Q: What does transition-state theory on rev-vdW-DF2//r2SCAN+rVV10 give for bis(tert-butylimido)bis(dimethylamido)molybdenum adsorbed on a full inhibitor layer of acetic acid (bound by AcOH + OH* → C2H3O2* + H2O; 3.4 per nm²) on a-SiO2 (4.1 OH/nm²) (at a gas pressure of 10 Pa, in a 1.45 nm² simulation cell) (remark: not checked against measurements; one patch of a glass that a learned potential made; the slab has a lower form; with estimated vibrations)?
A: The log10 of the equilibrium fractional coverage by the intact molecule, ignoring reactions (250 °C) is -9.3.